DFT results

formula, space group, case, method, remark, result
NH3* dissociation to NH2* + H* on CO/Mo(110) with 7.1 CO species/nm², -, 1.12 nm² cell, rev-vdW-DF2, "this method missed its lab check on clean surfaces' barriers; the layer rearranges into a higher form than its reference, and a lower one may exist; any barrier to entering the layer is left out", energy of the transition state relative to the gas-phase reactant -0.37 eV
a shorted capacitor of wurtzite Al0.67Sc0.33N (0001) between Al(111) electrodes, -, "8 cation planes thick, ordered alloy with zigzag chains of the rarer cation, fcc Al strained to fit the film, abrupt single-domain model, with 2/3 N added for each outermost cation at its top interface, polarized away from the top interface, at the interface that the polarization points away from", r2SCAN+rVV10, not checked against measurements; an electrode reconstructed, distance from the film's outermost cations to the electrode's first plane 2.78 Å; buckling of the electrode's first plane 1.71 Å; Bader charge of the nearer half of the electrode 22.21 e/nm²; mean Bader charge of the film's outermost N -2.31 e; greatest height of the film's N beyond its outermost cations 3.04 Å
gas-phase dissociation TaCl4(NEtMe) → TaCl4 + NEtMe, -, -, r2SCAN-D4//ωB97X-D3(BJ), not checked against measurements, bond dissociation energy at 0 K 3.15 eV
cubic BAs, -, "Si_B, charge +1, atom: B with 4 As at 2.06 to 2.07 Å, 3.4 Å from the defect", PBEsol ΔSCF on r2SCAN geometries, "such values missed their lab check, which had only other elements", core-level B 1s binding-energy shift (relative to the perfect crystal) 0.44 eV
clean W(110), -, "C atom (in C4H4; bonded to H and C, and to 2 W of the surface) of reacted thiophene (split into C4H4 (on W) and S (on W)), coverage 0.88 per nm²", r2SCAN on r2SCAN+rVV10 geometries, other products may be lower, "Bader charge of C (ground state) -0.48 e; Bader charge of C (with the core hole, counting its charge) -1.30 e; adsorbate's gain of Bader electrons with the core hole (which overstates the charge transfer) 0.90"
formation of NH2* and CH* from CHNH2* on (021)-oriented C49-TiSi2 with silicon termination (axis convention a < c < b), -, -, harmonic transition-state theory on rev-vdW-DF2, this method missed its lab check on barriers, "log10 of the forward rate constant in s⁻¹ (200 °C) 2.0; log10 of the forward rate constant in s⁻¹ (300 °C) 4.0; log10 of the forward rate constant in s⁻¹ (400 °C) 5.4; log10 of the backward rate constant in s⁻¹ (300 °C, per site at unit coverages) -10.8"
bare TiN (100) substrate, -, "O atom (bonded to S, and to Ti of the surface) of intact adsorbed MeSO3H, coverage 0.86 per nm²", r2SCAN ΔSCF on r2SCAN+rVV10 geometries, "not checked against measurements; at best metastable, as a reacted form is lower", "core-level O 1s binding-energy shift (relative to O bonded to S in gaseous MeSO3H, after adding the adsorbate-free surface's work function) -1.50 eV; initial-state part of the O 1s shift (relative to O bonded to S in gaseous MeSO3H, after adding the adsorbate-free surface's work function) 1.11 eV; final-state (screening) part of the O 1s shift (relative to O bonded to S in gaseous MeSO3H, after adding the adsorbate-free surface's work function) -2.61 eV"
w-AlN, -, "nearest-neighbor H_i–Y_Al pair, in its lowest form at each charge", r2SCAN, not checked against measurements, transition level above valence band (+1/-1) 2.78 eV; pressure coefficient of the transition level's height above the valence band (+1/-1) 6 meV/GPa; pressure coefficient of the transition level's depth below the conduction band (+1/-1) 36 meV/GPa
a-Si4O5N2, -, "one Kr atom, at one cell's lowest site, centred 3.15 Å from the nearest atom of the undisturbed glass, closest contact Kr to O 3.20 Å", PBE0-D3(BJ) on r2SCAN+rVV10 geometries, not checked against measurements; a learned potential made the glass, "solution energy (from the free gas, negative if bound) -0.27 eV"
SiO2(101) surface (α-cristobalite) bearing 4.9 OH/nm² as single silanols, -, "reaction O-SiH3* + H2O → O-SiH2(OH)* + H2 (co-reactant's ligand exchange; following O-H* + SiH3(NiPr2) → O-SiH3* + HNiPr2; the grafted Si is bonded to one O of the surface), 1.63 nm² cell", r2SCAN+rVV10, not checked against measurements, "adsorption energy before reaction (negative if bound) -0.71 eV; reaction energy (from the separated reactants to the separated products) -1.35 eV; reaction energy (from the separated reactants to the separated products, at the best site found) -1.42 eV; reaction energy (from the separated reactants to the adsorbed products, before desorption) -1.43 eV; desorption energy of the gaseous product 0.08 eV"
rutile GeO2, P42/mnm, "N on O's site next to a vacancy of O, charge -1, atom: O with 3 Ge at 1.83 to 1.91 Å, 2.5 Å from the defect", r2SCAN, -, Bader charge of O (ground state) -1.28 e; change in the Bader charge of O (from the perfect crystal) 0.01 e
organosilicate glass (SiCOH) with one methyl group to each Si (modelled as Si22C22O33H66), -, "one NH3 molecule, at one cell's lowest site, centred 1.94 Å from the nearest atom of the undisturbed glass, closest contact H to H 2.29 Å", rev-vdW-DF2 on r2SCAN+rVV10 geometries, not checked against measurements; the glass is a bond-switching model, "solution energy (from the free gas, negative if bound) -0.36 eV"
Si0.5Ge0.5(100)-(2×1) with one H per dimer atom, -, "etch step (*Si)2(*SiH)GeH + Cl2(g) → (*Si)2GeHCl + *SiHCl (Cl2 breaking the Ge-Si dimer bond), at a site where one Ge atom starts bonded to H at 1.54, Si at 2.40, Si at 2.41, Si at 2.44 Å, 1.22 nm² cell", rev-vdW-DF2//r2SCAN+rVV10, r2SCAN+rVV10 missed its lab check on barriers; a lower path may exist; one random arrangement of the alloy, activation barrier (from the adsorbed state) 0.17 eV; transition-state energy (relative to the separated reactants) -0.08 eV; reverse barrier 2.87 eV; overall barrier (largest rise from any state to a later one) 0.17 eV
diamond cubic Si, Fd-3m, "Sb on Si's site next to a vacancy of Si, net spin 0 μB at charge +1 and 1 μB at charge 0", DD-r2SCAN + one-dimensional multiphonon theory with HSE06 coupling, "the spin is unsure; such values missed their lab check badly, and real capture can be far faster", direct multiphonon capture cross-section at 300 K (hole capture at charge 0) 2.3e-14 cm²
amorphous SiBCN network in which 8% of the atoms are hydrogen (simulation cell Si28B24N54C8H10), -, "reaction Si-N + H2 → Si-H + H-N of one molecule with one Si-N bond, at one 1.77 Å bond picked as typical, with the attacked Si bonded to 4 N, and the leaving N to 1 B and 2 Si at angles of 110° and 130° to the bond", transition-state theory on r2SCAN+rVV10, not checked against measurements; the glass is a bond-switching model; the highest of 2 saddles; the attacked bond doesn't fully break; no tunnelling or back reaction, "log10 of the prefactor in s⁻¹ (including the zero-point term, 25 °C) 7.6; log10 of the prefactor in s⁻¹ (including the zero-point term, 400 °C) 9.0; log10 of the prefactor in s⁻¹ (including the zero-point term, 900 °C) 9.2"
rhombohedral YOF, R-3m, Zr_Y, G0W0@r2SCAN + r2SCAN relaxation energies, less sure for a partly filled d or f shell; the carriers may be the host's own; a charge may not be stable; the host's gap may be too narrow; not converged with the cell's size; not checked against measurements, transition level above valence band (0/-1) 6.47 eV; transition level above valence band (-1/-2) 7.00 eV
6-cation-layer brookite TiO2(100) slab in vacuum, -, "indexed on a 9.2 × 5.4 × 5.1 Å cell, with 3 H2O taken up on each face per 28 Å² cell", LDA on r2SCAN+rVV10 geometries, the same calculation in r2SCAN+rVV10 missed its lab check, "surface energy (mean of both faces, relative to the crystal and free H2O at 0 K) -1.12 J/m²; energy change from the bare film (per H2O taken up, negative if favorable) -1.349 eV"
clean Ru(0001), -, "reaction SiMe3* → SiMe2* + Me* (further dissociation; following SiMe3(NMe2) → SiMe3* + NMe2*; the grafted Si is bonded to three Ru of the surface), 1.01 nm² cell", RPBE//r2SCAN+rVV10, not checked against measurements, "reaction energy -0.06 eV; reaction energy (to the product, at the best site found) -0.12 eV"
the first transition state in the aqueous cleavage of the Si-N bond of SiF3-NHSiH3 (a cluster model of silicon nitride) by F⁻, -, "no further explicit waters, etchant at 1 mol/L, associative path; at this point: Si-F forms", ωB97M-V/SMD//B3LYP-D4, -, Si-N Wiberg bond order (bond to the leaving group) 0.87; intrinsic atomic orbital charge on the central Si 2.06 e; intrinsic atomic orbital charge on the leaving N -1.24 e; Si-F Wiberg bond order (forming bond) 0.08
scission of surface-bound CCCCC into surface-bound CCCC and a carbon adatom on the Al termination of Al3Ti(110), -, -, harmonic transition-state theory on rev-vdW-DF2, this method missed its lab check on barriers, "log10 of the forward rate constant in s⁻¹ (200 °C) 2.0; log10 of the forward rate constant in s⁻¹ (300 °C) 3.9; log10 of the forward rate constant in s⁻¹ (400 °C) 5.3; log10 of the backward rate constant in s⁻¹ (300 °C, per site at unit coverages) 9.9"
second transition state in the aqueous cleavage of the Si-N bond of Si(NH2)3-NH2 (a cluster model of silicon nitride) by water (helped by F⁻), -, "3 further explicit waters, etchant at 1 mol/L, associative path; at this point: Si-N breaks", ωB97M-V/SMD//B3LYP-D4, -, Si-N Wiberg bond order (bond to the leaving group) 0.13; intrinsic atomic orbital charge on the central Si 1.78 e; intrinsic atomic orbital charge on the leaving N -0.86 e
"aqueous conversion of [NiF2(H2O)4]⁺ (octahedral, doublet) to [NiF2(H2O)4]⁺ (octahedral, quartet)", -, -, PBE0-D3(BJ)/SMD//B3LYP-D4 with no outer waters, not checked against measurements, standard Gibbs energy change at 25 °C 25.9 kJ/mol
Ge–Ge oxidation in Ge(GeH3)2(OH)–GeH3 (Ge cluster model) by HO2⁻(aq), -, "3 further explicit waters, etchant at 1 mol/L, one-step oxidation", ωB97M-V/SMD//B3LYP-D4, this method missed its lab check, "electronic energy of the reactant complex relative to the separated reactants -47.3 kJ/mol; electronic energy of the transition state relative to the separated reactants (2 Ge-O bonds form, Ge-Ge breaks, O-O breaks and H transfer) 23.7 kJ/mol; electronic energy of the product complex relative to the separated reactants -408.7 kJ/mol"
cubic Al, Fm-3m, Se_Al at the ISF on the (111) plane, r2SCAN (VASP), -, Bader charge of Se (on the site nearest the fault plane) -1.5 e; shortest Se-Al distance (on the site nearest the fault plane) 2.777 Å; displacement of Se off its site (on the site nearest the fault plane) 0.15 Å; Bader charge of Se (far from the fault) -1.5 e; shortest Se-Al distance (far from the fault) 2.854 Å; displacement of Se off its site (far from the fault) 0.01 Å
4H-SiC, P63mc, "B_i, 4H polytype, charge +2, spin 1/2, about C3v symmetry, nucleus: Si with 4 C at 1.87 to 1.94 Å, 2.46 Å from the atom with the most spin, mean of 3 alike", HSE06, -, net spin on the atom (in its Voronoi cell) 0.043 electrons; net s spin on the atom (in its PAW sphere) 0.005 electrons; net p spin on the atom (in its PAW sphere) 0.002 electrons; net d spin on the atom (in its PAW sphere) 0.014 electrons
low-density a-InGaZnO4 model with ρ = 4.75 g·cm⁻³, -, "Ga atom (neighbours O at 1.86, 1.86 and 1.89 Å; H at 1.57 Å; nearest metal In at 2.97 Å; 1.57 Å from the defect) at an O vacancy holding one H (charge +1; as H on metal; the missing O was bonded to 2 In and 1 Ga; nearest metals Ga at 1.7 Å, In at 2.1 Å, Zn at 3.3 Å, In at 3.4 Å and In at 3.6 Å)", HSE06 ΔSCF on r2SCAN geometries, "not checked against measurements; a learned potential made the glass; includes a lasting rearrangement of the glass; without the cell's charged background, about 0.2 eV higher per unit of positive charge", core-level Ga 2p binding-energy shift (relative to its element's mean in the defect-free film) -0.12 eV
gas-phase reaction Ru(C4H6)(CO)3 → Ru(CO)3 + butadiene, -, C4H6: butadiene, a collision-limit estimate on CCSD(T)//PBE0-D3(BJ), not checked against measurements, log10 of an upper bound on the high-pressure rate constant in s⁻¹ (200 °C) -10.5; log10 of an upper bound on the high-pressure rate constant in s⁻¹ (300 °C) -5.1; log10 of an upper bound on the high-pressure rate constant in s⁻¹ (400 °C) -1.3
gaseous NbCl5, -, 10 Pa in 100 Pa of N2, unimolecular rate theory on CCSD(T)//PBE0-D3(BJ), the same calculation in ωB97M-V missed its lab check on main-group rates, log10 of an upper bound on the total one-step unimolecular decomposition rate in s⁻¹ (100 °C) -20.8; log10 of an upper bound on the total one-step unimolecular decomposition rate in s⁻¹ (200 °C) -12.8; log10 of an upper bound on the total one-step unimolecular decomposition rate in s⁻¹ (300 °C) -7.7; log10 of an upper bound on the total one-step unimolecular decomposition rate in s⁻¹ (400 °C) -4.4; temperature at which an upper bound on the total one-step unimolecular decomposition rate reaches 0.01 s⁻¹ 505 °C
F on O's site in amorphous In2O3, -, "charge -1, as a fluoride ion, with two electrons trapped near it, with F bonded to In at 2.16 Å, In at 2.19 Å, In at 2.63 Å", r2SCAN, a learned potential made the glass; in a larger cell the conduction band may take its electrons, "highest harmonic wavenumber of the defect's atoms, with the host held 407 cm-1; Bader charge of that F -0.81 e"
"amorphous Si2N2O surface terminated with 1.7 NH2, 3.4 OH and 3.4 NH groups per nm²", -, "reaction O-H* + Ge2H6 → O-GeH3* + GeH4, 1.18 nm² cell, gas at 10 Pa", transition-state theory on HSE06-D3(BJ)//r2SCAN+rVV10, r2SCAN+rVV10 missed its lab check on sticking probabilities; a lower path may exist; its edge-sharing tetrahedra may be unusually reactive; one patch of a glass that a learned potential made; the saddle may be that of another motion; the slab has a lower form; with estimated vibrations, "log10 of the net rate per site in s⁻¹, ignoring competing reactions (150 °C) -14.9; log10 of the net rate per site in s⁻¹, ignoring competing reactions (250 °C) -12.1; log10 of the net rate per site in s⁻¹, ignoring competing reactions (350 °C) -10.2; log10 of the net rate per site in s⁻¹, ignoring competing reactions (450 °C) -8.8"
orthorhombic Pca2_1 ZrO2:Al (6.25% of cation sites) with compensating vacancies on 1.56% and additional uncompensated vacancies on 3.12% of the O sites, -, "stress-free, one quasi-random Zr30Al2O61 cell, lowest unconstrained path found for polarization reversal in 32 formula units", HSE06 on r2SCAN+rVV10 geometries, the saddle is unconfirmed, calculated band gap (at the transition state) 2.33 eV
CH3C(N)NCH(CH)CH2(ads) on CoAl(110) with Al/Co termination, -, -, r2SCAN+rVV10//rev-vdW-DF2, the same calculation in rev-vdW-DF2 missed its lab check; the slab's lower magnetic state isn't used, "formation energy (against CH4(g), NH3(g) and H2(g)) 5.17 eV"